{"compound": "hydrolytic cleavage of the Si–N bond of Si(NH₂)₂-NH in the cyclic silicon nitride cluster Si(NH₂)₂NH(SiH₂NH) by aqueous acid (H₃O⁺)", "system": "explicit solvation by 3 further H2O, 1 mol dm⁻³ etchant, by an associative mechanism", "method": "PBE0-D3(BJ)/SMD//B3LYP-D4", "remark": "this method missed its lab check; probably overstates the barrier, as another protonated group would leave first; ωB97M-V's Si-N barriers are far below those from measured etch rates", "ΔG‡(25 °C, largest rise from reactants or any earlier minimum) [kJ/mol]": 18.8, "per-bond log10 TST rate (rate in s⁻¹) for 1 M etchant at T = 25 °C": 9.5}
{"compound": "aqueous cleavage of the Si-O bond of Si((CH2)3NH2)(OH)2-OSiH3 (a cluster model of a low-k film or a silane's monolayer) by F⁻", "system": "explicit solvation by 3 further H2O, 1 mol dm⁻³ etchant, by an associative mechanism", "method": "ωB97M-V/C-PCM//B3LYP-D4", "remark": "this method missed its lab check", "ΔG‡(25 °C, largest rise from reactants or any earlier minimum) [kJ/mol]": 68.6, "per-bond log10 TST rate (rate in s⁻¹) for 1 M etchant at T = 25 °C": 0.8}
{"compound": "HF-mediated Si–O bond scission in the SiO₂ model cluster Si(OSiH₃)₂F-OSiH₃ in water", "system": "3 additional explicit waters, etchant concentration 1 mol/L, associative mechanism, alternative to the lowest-energy path located", "method": "DLPNO-CCSD(T)/CBS//B3LYP-D4 plus ωB97M-V/SMD solvation", "remark": "this method missed its lab check", "ΔG‡(25 °C, largest rise from reactants or any earlier minimum) [kJ/mol]": 52.5}
{"compound": "reaction of H₃O⁺(aq) with the low-k SiOCH model cluster Si(CH₃)₃-OSiH₃ that hydrolyzes the Si–O bond", "system": "extra explicit H2O: 3, etchant: 1 mol/L, pathway: direct, no adduct", "method": "DLPNO-CCSD(T)/CBS//B3LYP-D4 plus ωB97M-V/SMD solvation", "remark": "this method missed its lab check; probably too high, as the hydronium must stay beside the bond", "ΔG‡(25 °C, largest rise from reactants or any earlier minimum) [kJ/mol]": 99.5, "per-bond log10 TST rate (rate in s⁻¹) for 1 M etchant at T = 25 °C": -4.6}
{"compound": "H₃PO₄-promoted aqueous-phase hydrolysis of the B-N linkage in the B(OH)₂-NHSiH₃ cluster representing SiBN", "system": "3 additional explicit waters, etchant concentration 1 mol/L, associative mechanism, alternative to the lowest-energy path located", "method": "ωB97M-V/C-PCM//B3LYP-D4", "remark": "this method missed its lab check", "ΔG‡(25 °C, largest rise from reactants or any earlier minimum) [kJ/mol]": 66.0}
{"compound": "the aqueous cleavage of the Si-N bond of Si(NH2)F2-NHSiH3 (a cluster model of silicon nitride) by F⁻", "system": "3 further explicit waters, etchant at 1 mol/L, associative path", "method": "ωB97M-V/C-PCM//B3LYP-D4", "remark": "this method missed its lab check; ωB97M-V's Si-N barriers are far below those from measured etch rates", "Gibbs free energy barrier at 25 °C (largest rise from the reactants or any preceding minimum, including off-path minima) [kJ/mol]": 60.9, "per-bond log10 TST rate (rate in s⁻¹) for 1 M etchant at T = 25 °C": 2.1}
{"compound": "the aqueous cleavage of the Si-O bond of Si(CH3)2F-OSiH3 (a cluster model of a low-k organosilicate) by HF", "system": "3 further explicit waters, etchant at 1 mol/L, associative path", "method": "r²SCAN-D4/SMD//B3LYP-D4", "remark": "this method missed its lab check", "ΔG‡(25 °C, largest rise from reactants or any earlier minimum) [kJ/mol]": 64.7, "per-bond log10 TST rate (rate in s⁻¹) for 1 M etchant at T = 25 °C": 1.5}
{"compound": "Si-H scission by HF₂⁻ (aq., Si(OSiH₃)₃-H cluster for native Si oxide)", "system": "explicit solvation by 3 further H2O, 1 mol dm⁻³ etchant, by an associative mechanism", "method": "ωB97M-V/C-PCM//B3LYP-D4", "remark": "this method missed its lab check", "ΔG‡(25 °C, largest rise from reactants or any earlier minimum) [kJ/mol]": 86.3, "per-bond log10 TST rate (rate in s⁻¹) for 1 M etchant at T = 25 °C": -2.3}
{"compound": "cleavage of the Ge-H bond in GeF₃-H by aqueous F⁻", "system": "explicit solvation by 3 further H2O, 1 mol dm⁻³ etchant, by an associative mechanism", "method": "DLPNO-CCSD(T)/CBS//B3LYP-D4 plus ωB97M-V/SMD solvation", "remark": "this method missed its lab check; ωB97M-V's barriers for Ge and SiGe are far above those from measured etch rates", "Gibbs free energy barrier at 25 °C (largest rise from the reactants or any preceding minimum, including off-path minima) [kJ/mol]": 104.2, "per-bond log10 TST rate (rate in s⁻¹) for 1 M etchant at T = 25 °C": -5.5}
{"compound": "aqueous cleavage of the Hf-O bond of Hf(OH)3-OZr(OH)3 (a cluster model of doped or mixed HfO2) by H2O2 (keeping its O-O bond)", "system": "1 M etchant, 3 extra explicit solvent waters, competing path to the lowest found, bond from metal to incoming group forms first", "method": "ωB97M-V/SMD//B3LYP-D4", "remark": "this method missed its lab check; the metal has fewer neighbors than in many solids, so may react far more easily than its film; the metal may hold too few waters; ωB97M-V's barriers on metals are below measured ones; forms with a further bridge, which can be much lower, were left out", "ΔG‡(25 °C, largest rise from reactants or any earlier minimum) [kJ/mol]": 73.9}
{"compound": "breaking of the Si-O bond in a cluster model of SiO₂, SiF₃-OSi(OH)F₂, on reaction with F⁻ in the aqueous phase", "system": "3 additional explicit waters, etchant concentration 1 mol/L, associative mechanism, alternative to the lowest-energy path located", "method": "r²SCAN-D4/SMD//B3LYP-D4", "remark": "this method missed its lab check; rough, as a constrained structure stands in for a saddle; the vibrations don't confirm a saddle", "ΔG‡(25 °C, largest rise from reactants or any earlier minimum) [kJ/mol]": 41.2}
{"compound": "GeH₂(GeH₃)-GeH₃ + HCl reaction in water (Ge-Ge cleavage, Ge cluster model)", "system": "explicit solvation by 3 extra waters, 1 molar etchant in preassociated form, direct channel, not via an adduct", "method": "PBE0-D3(BJ)/SMD//B3LYP-D4", "remark": "this method missed its lab check; ωB97M-V's barriers for Ge and SiGe are far above those from measured etch rates", "ΔG‡(25 °C, largest rise from reactants or any earlier minimum) [kJ/mol]": 143.9, "common logarithm of the transition-state theory (TST) rate per bond per second with 1 molar pre-associated etchant at 25 °C": -12.4}
{"compound": "H₃O⁺-mediated Al–As bond hydrolysis in AlCl₂(H₂O)–AsH₂ (AlAs cluster model) in aqueous solution", "system": "1 M etchant, +3 explicit H2O, hydrolytic cleavage", "method": "r²SCAN-D4/SMD//B3LYP-D4", "remark": "this method missed its lab check; the metal has fewer neighbors than in many solids, so may react far more easily than its film; the metal may hold too few waters; ωB97M-V's barriers on metals are below measured ones", "ΔG‡(25 °C, largest rise from reactants or any earlier minimum) [kJ/mol]": 26.6, "per-bond log10 TST rate (rate in s⁻¹) for 1 M etchant at T = 25 °C": 8.1}
{"compound": "cleavage of the Ge-H bond in Ge(OH)₃-H by aqueous F⁻", "system": "explicit solvation by 3 further H2O, 1 mol dm⁻³ etchant, by an associative mechanism", "method": "ωB97M-V/C-PCM//B3LYP-D4", "remark": "this method missed its lab check; ωB97M-V's barriers for Ge and SiGe are far above those from measured etch rates", "ΔG‡(25 °C, largest rise from reactants or any earlier minimum) [kJ/mol]": 130.8, "per-bond log10 TST rate (rate in s⁻¹) for 1 M etchant at T = 25 °C": -10.1}
{"compound": "aqueous reaction Si(NHSiH₃)₂(OH)-NHSiH₃ + OH⁻ (Si–N scission, SiN_x cluster model)", "system": "explicit solvation by 3 further H2O, 1 mol dm⁻³ etchant, by an associative mechanism", "method": "LC-ωPBE-D3(BJ)/SMD//B3LYP-D4", "remark": "this method missed its lab check; ωB97M-V's Si-N barriers are far below those from measured etch rates", "ΔG‡(25 °C, largest rise from reactants or any earlier minimum) [kJ/mol]": 64.0, "per-bond log10 TST rate (rate in s⁻¹) for 1 M etchant at T = 25 °C": 1.6}
{"compound": "the aqueous cleavage of the Ge-Si bond of Ge(SiH3)(OH)2-SiH3 (a cluster model of SiGe) by F⁻", "system": "1 further explicit water, etchant at 1 mol/L, associative path", "method": "r²SCAN-D4/SMD//B3LYP-D4", "remark": "this method missed its lab check; with so few waters the separated reactants lie too high, so the etchant seems too reactive; ωB97M-V's barriers for Ge and SiGe are far above those from measured etch rates", "ΔG‡(25 °C, largest rise from reactants or any earlier minimum) [kJ/mol]": 87.8, "per-bond log10 TST rate (rate in s⁻¹) for 1 M etchant at T = 25 °C": -2.6}
{"compound": "breaking of the Si–Cl bond in Si(OH)₃-Cl by aqueous HF₂⁻", "system": "explicit solvation by 3 further H2O, 1 mol dm⁻³ etchant, by an associative mechanism", "method": "ωB97M-V/SMD//B3LYP-D4", "remark": "this method missed its lab check", "ΔG‡(25 °C, largest rise from reactants or any earlier minimum) [kJ/mol]": 25.4, "per-bond log10 TST rate (rate in s⁻¹) for 1 M etchant at T = 25 °C": 8.3, "log10 of the bimolecular Eyring rate constant per bond (L mol⁻¹ s⁻¹, 25 °C, dilute limit)": 8.3}
{"compound": "splitting of the Si–Br bond in SiH(SiH₃)₂–Br (a cluster mimicking Si after halogen-based etching) by molecular water under aqueous conditions", "system": "associative route in pure H₂O, 3 explicit waters in addition to the reactants", "method": "r²SCAN-D4/SMD//B3LYP-D4", "remark": "this method missed its lab check; rough, as its top isn't a saddle", "ΔG‡(25 °C, largest rise from reactants or any earlier minimum) [kJ/mol]": 22.9, "log10(k_Eyring/s⁻¹) per bond at 25 °C in pure water": 8.8}
{"compound": "aqueous cleavage of the Si-F bond of Si(OSiH3)2(OH)-F (a cluster model of fluorinated SiO2) by acid hydrolysis with H3O⁺", "system": "explicit solvation by 3 further H2O, 1 mol dm⁻³ etchant, by an associative mechanism", "method": "PBE0-D3(BJ)/SMD//B3LYP-D4", "remark": "this method missed its lab check; probably too high, as the hydronium must stay beside the bond", "ΔG‡(25 °C, largest rise from reactants or any earlier minimum) [kJ/mol]": 94.7, "per-bond log10 TST rate (rate in s⁻¹) for 1 M etchant at T = 25 °C": -3.8}
{"compound": "HCl-mediated Ga–N bond scission in the GaN model cluster Ga(OH)₂(H₂O)-NH₂ in water", "system": "3 extra explicit H2O, [preassociated etchant] = 1 M, via initial coordination of the entering group to the metal", "method": "ωB97M-V/SMD//B3LYP-D4", "remark": "this method missed its lab check; the metal has fewer neighbors than in many solids, so may react far more easily than its film; the metal may hold too few waters; ωB97M-V's barriers on metals are below measured ones", "ΔG‡(25 °C, largest rise from reactants or any earlier minimum) [kJ/mol]": 39.4, "common logarithm of the transition-state theory (TST) rate per bond per second with 1 molar pre-associated etchant at 25 °C": 5.9}
{"compound": "the aqueous cleavage of the Ge-O bond of Ge(OH)3-OSiH3 (a cluster model of SiGe's oxide) by HF2⁻", "system": "3 further explicit waters, etchant at 1 mol/L, associative path", "method": "PBE0-D3(BJ)/SMD//B3LYP-D4", "remark": "this method missed its lab check", "ΔG‡(25 °C, largest rise from reactants or any earlier minimum) [kJ/mol]": 36.7, "per-bond log10 TST rate (rate in s⁻¹) for 1 M etchant at T = 25 °C": 6.4}
{"compound": "HF-mediated Ge–Si bond scission in the SiGe model cluster Ge(OH)₃-SiH₃ in water", "system": "3 additional explicit waters, etchant concentration 1 mol/L, associative mechanism, alternative to the lowest-energy path located", "method": "ωB97M-V/C-PCM//B3LYP-D4", "remark": "this method missed its lab check; ωB97M-V's barriers for Ge and SiGe are far above those from measured etch rates", "ΔG‡(25 °C, largest rise from reactants or any earlier minimum) [kJ/mol]": 179.8}
{"compound": "aqueous cleavage of the Si-O bond of Si(OH)2-O in the ring Si(OH)2O(SiH2O) (a cluster model of strained SiO2) by HF with H3O⁺", "system": "microsolvated by 3 additional H2O, c(preassociated etchant) = 1 mol/L, competing associative path, not the lowest path found", "method": "r²SCAN-D4/SMD//B3LYP-D4", "remark": "this method missed its lab check; a structure keeps a stray imaginary mode", "ΔG‡(25 °C, largest rise from reactants or any earlier minimum) [kJ/mol]": 38.2}
{"compound": "the aqueous cleavage of the Ga-Sb bond of Ga(OH)2(H2O)-SbH2 (a cluster model of GaSb) by HF", "system": "3 further explicit waters, etchant at 1 mol/L, a second alternative to the lowest path found, a path on which the metal first binds the new group", "method": "r²SCAN-D4/SMD//B3LYP-D4", "remark": "this method missed its lab check; the metal has fewer neighbors than in many solids, so may react far more easily than its film; the metal may hold too few waters; ωB97M-V's barriers on metals are below measured ones", "ΔG‡(25 °C, largest rise from reactants or any earlier minimum) [kJ/mol]": 127.4}
{"compound": "reaction of H₃PO₄(aq) with the silicon nitride model cage Si₄(NH)₆ that breaks the Si–N bond of Si(NH₂)-NH at one corner (remaining corners terminated with H)", "system": "3 additional explicit waters, etchant concentration 1 mol/L, associative mechanism, alternative to the lowest-energy path located", "method": "ωB97M-V/SMD//B3LYP-D4", "remark": "this method missed its lab check; ωB97M-V's Si-N barriers are far below those from measured etch rates", "ΔG‡(25 °C, largest rise from reactants or any earlier minimum) [kJ/mol]": 24.4}
{"compound": "the aqueous cleavage of the Ge-Ge bond of GeH(OH)2-GeH3 (a cluster model of germanium) by water", "system": "3 further explicit waters, in pure water, an alternative to the lowest path found, associative path", "method": "r²SCAN-D4/SMD//B3LYP-D4", "remark": "this method missed its lab check; ωB97M-V's barriers for Ge and SiGe are far above those from measured etch rates", "ΔG‡(25 °C, largest rise from reactants or any earlier minimum) [kJ/mol]": 134.0}
{"compound": "aqueous PO(OH)₂-OSi(OH)₃ + HF reaction (P–O cleavage, cluster model of phosphosilicate glass)", "system": "explicit solvation by 3 further H2O, 1 mol dm⁻³ etchant, by an associative mechanism", "method": "LC-ωPBE-D3(BJ)/SMD//B3LYP-D4", "remark": "this method missed its lab check", "ΔG‡(25 °C, largest rise from reactants or any earlier minimum) [kJ/mol]": 112.8, "per-bond log10 TST rate (rate in s⁻¹) for 1 M etchant at T = 25 °C": -7.0}
{"compound": "aqueous cleavage of the Hf-O bond of Hf(OH)3-OTi(OH)3 (a cluster model of doped or mixed HfO2) by HF2⁻", "system": "1 M etchant, 3 extra explicit solvent waters, competing path to the lowest found, bond from metal to incoming group forms first", "method": "LC-ωPBE-D3(BJ)/SMD//B3LYP-D4", "remark": "this method missed its lab check; the vibrations don't confirm a saddle; the metal has fewer neighbors than in many solids, so may react far more easily than its film; the metal may hold too few waters; ωB97M-V's barriers on metals are below measured ones; forms with a further bridge, which can be much lower, were left out", "ΔG‡(25 °C, largest rise from reactants or any earlier minimum) [kJ/mol]": 76.2}
{"compound": "Si–N bond cleavage in SiH₃-NHSiH₃ (H-rich nitride or polysilazane model cluster) via acidic hydrolysis with aqueous H₃O⁺", "system": "3 additional explicit waters, etchant concentration 1 mol/L, associative mechanism, alternative to the lowest-energy path located", "method": "r²SCAN-D4/SMD//B3LYP-D4", "remark": "this method missed its lab check; rough, as a constrained structure stands in for a saddle; ωB97M-V's Si-N barriers are far below those from measured etch rates", "ΔG‡(25 °C, largest rise from reactants or any earlier minimum) [kJ/mol]": 42.2}
{"compound": "neutral hydrolysis of the Si–N bond in SiH₂(NH₂)-NHSiH₃ (a cluster model of H-rich nitride or polysilazane) in aqueous solution", "system": "associative route in pure H₂O, 3 explicit waters in addition to the reactants", "method": "r²SCAN-D4/SMD//B3LYP-D4", "remark": "this method missed its lab check; ωB97M-V's Si-N barriers are far below those from measured etch rates", "ΔG‡(25 °C, largest rise from reactants or any earlier minimum) [kJ/mol]": 69.5, "log10(k_Eyring/s⁻¹) per bond at 25 °C in pure water": 0.6}
{"compound": "reaction of the NH₂O⁻ anion with Si(OSiH₃)(OH)₂–OSiH₃ (model compound for SiO₂) that cleaves the Si–O linkage in water", "system": "explicit solvation by 3 further H2O, 1 mol dm⁻³ etchant, by an associative mechanism", "method": "ωB97M-V/C-PCM//B3LYP-D4", "remark": "this method missed its lab check", "ΔG‡(25 °C, largest rise from reactants or any earlier minimum) [kJ/mol]": 59.4, "per-bond log10 TST rate (rate in s⁻¹) for 1 M etchant at T = 25 °C": 2.4}
{"compound": "HF-mediated Si–O bond scission in the SiO₂ model cluster Si(OSiH₃)F₂-OSiH₃ in water", "system": "explicit solvation by 2 further H2O, 1 mol dm⁻³ etchant, by an associative mechanism", "method": "ωB97M-V/C-PCM//B3LYP-D4", "remark": "this method missed its lab check; rough, as its top isn't a saddle", "ΔG‡(25 °C, largest rise from reactants or any earlier minimum) [kJ/mol]": 60.3, "per-bond log10 TST rate (rate in s⁻¹) for 1 M etchant at T = 25 °C": 2.2}